Simulation summary

compound & space group & case & functional & remark & result & lab value \\
\hline
PdTeSe & P3m1 & periodic 1/1 multilayer & r2SCAN+D3(BJ) & - & density of states within about 0.4 eV of the Fermi energy 0.416 states/eV per atom; G$_H$ 20.09 GPa; polycrystalline Young's modulus (Hill) 54.80 GPa; Hill-averaged Poisson ratio 0.363; v$_L$ (polycrystal) 3.439 km/s; v$_t$ (polycrystal) 1.593 km/s & - \\
V2Rh & C2/m & - & PBEsol & - & bulk modulus B 231 GPa & - \\
Pu$_2$Ir$_3$Rh$_3$B$_4$ & P6/mmm & periodic 2/2 multilayer & PBEsol & doubtful: differences from other cells or methods may come from unequal k-meshes, smearings or other settings & net magnetization 0.87 μB per atom & - \\
PtPdNiAl & Pmmm & - & HISS & - & theoretical bandgap energy 0.00 eV & - \\
Y$_3$HfO & Pm$\bar{3}$m & - & PBEsol & - & lattice parameter a 4.754 Å; density 7.127 g/cm^3; average nearest-neighbor distance 2.574 Å; average bond length from Hf to its 12 closest atoms 3.362 Å & - \\
Au$_2$ZnGeTe$_4$ & I$\bar{4}$ & - & PBEsol & - & theoretical bandgap energy 0.00 eV & - \\
CsPbAs & R3m & - & PBEsol & - & formation energy from the elements -0.34 eV/atom & - \\
Co2NiPdSi4 & P1 & 1 + 1 superlattice & PBEsol & - & formation energy from the elements -0.57 eV/atom & - \\
AgPtCu$_2$ & P2/c & periodic 4/4 multilayer & PBEsol & - & atomic volume 13.8 Å³ per atom & - \\
VGeO$_2$ & R$\bar{3}$m & - & HSE06 & - & largest local spin magnetic moment μ$_{spin}$ 1.828 μB & - \\
Rh$_6$IrPt & P4/mmm & periodic 1/1 multilayer & PBEsol & - & formation energy from the elements -0.02 eV/atom & - \\
TaAlSi & Pmn2$_1$ & periodic 2/2 multilayer & r2SCAN & - & formation energy from the elements -0.24 eV/atom & - \\
GeSnC & I4$_1$md & - & AM05 & - & density of states within about 0.4 eV of the Fermi energy 0.343 states/eV per atom & - \\
CsRbCaMgSb$_2$ & Pmm2 & periodic 1/1 multilayer & PET-OMat-S (machine-learned potential) & - & bulk modulus B 18 GPa & - \\
Ti$_2$CoSb & P2$_1$/m & - & LDA & - & density of states within about 0.4 eV of the Fermi energy 0.884 states/eV per atom & - \\
Ti4SnSb & P-6m2 & 1 + 1 superlattice & SevenNet-0 (machine-learned potential) & - & atomic volume 18.5 Å³ per atom & - \\
CrFeNi$_8$ & P4/m & periodic 1/1 multilayer & MS0 & - & net magnetization 1.06 μB per atom & - \\
Ba2HFI2 & P-4m2, tetragonal & 1:1 superlattice & LDA & doubtful & electron effective mass 0.46 m_e & - \\
SnSe2 & I-42d & - & MACE-MPA-0+D3(BJ) (machine-learned potential) & doubtful: it relaxed to a cell whose proportions differ from the given one's by over 8% & formation energy from the elements -0.33 eV/atom & SnSe2 (P-3m1): formation enthalpy -124.7 kJ/mol (298 K) \\
CoNiFe$_2$ & Imm2 & - & LDA & doubtful: it includes the strain energy of another functional's geometry & formation energy from the elements 0.06 eV/atom & - \\
VAgAu & Cm & periodic 1/1 multilayer & PBEsol & - & density of states within about 0.4 eV of the Fermi energy 0.688 states/eV per atom & - \\
ordered Mo$_{0.5}$W$_{0.5}$Co$_4$Pt & P$\bar{4}$m2 & periodic 1/1 multilayer & EAM (force field) & - & G$_H$ 76.50 GPa; polycrystalline Young's modulus (Hill) 205.5 GPa; Hill-averaged Poisson ratio 0.343; v$_L$ (polycrystal) 5.050 km/s; v$_t$ (polycrystal) 2.468 km/s; Θ$_D$ (elastic) 354.9 K & - \\
Pd$_3$Ag$_2$Sb & Cmmm & - & mBEEF & doubtful: it includes the strain energy of another functional's geometry & formation energy from the elements -0.28 eV/atom & - \\
NbNi$_2$ & Immm & - & SevenNet-0 (machine-learned potential) & - & atomic volume 13.2 Å³ per atom & - \\
YS2 & Immm & - & r2SCAN-L & doubtful & electron effective mass 0.61 m_e & - \\
AuAlZn & P4/nmm & 3 + 3 superlattice & SevenNet-0 (machine-learned potential) & - & formation energy from the elements -0.31 eV/atom & - \\
KNaIn2As2 & P21/m & 2 + 2 superlattice & HSE06 & - & average bond length from Na to its 4 closest atoms 3.078 Å; average bond length from K to its 4 closest atoms 3.360 Å & - \\
ordered ReAl$_{0.5}$Ga$_{0.5}$Si & P4mm & periodic 1/1 multilayer & BLYP & - & electron effective mass 0.61 m_e & - \\
BaTaO$_3$ & Pm$\bar{3}$m & - & r2SCAN & - & density of states within about 0.4 eV of the Fermi energy 0.234 states/eV per atom & - \\
Ti$_3$Au & P4/mmm & - & r2SCAN & - & formation energy from the elements -0.26 eV/atom & - \\
MgGa$_2$Se$_4$ & P$\bar{4}$2m & - & PET-OMAD-S (machine-learned potential) & - & bulk modulus B 40 GPa & - \\
C15 NbCo$_2$ & Fd$\bar{3}$m & - & RPA@PBEsol & doubtful: it includes the strain energy of another functional's geometry & formation energy from the elements -0.10 eV/atom & formation enthalpy -13.7 kcal/mol (298 K) \\